Calculated properties

Q: What does DFT-HSE06 give for CsAgO (I4/mmm) ((001) plane strained biaxially by +2%)?
A: The calculated direct gap E$_g$,dir is 2.625 eV.